Calculated properties

Experiment gives Fe0.5Ni0.5 (alloy, Fm-3m) a saturation moment per atom of 1.56 μB (single crystal, 300 K, disordered, volume magnetization). PBEsol gives L10 FeNi a total magnetic moment per atom of 1.58 μB per atom.

GW (G0W0 from r2SCAN) gives Cd2ZnS2Se (R3) a computed largest Eg near the Fermi energy of 1.876 eV and a computed HOMO-LUMO energy gap ΔEHL of 1.876 eV.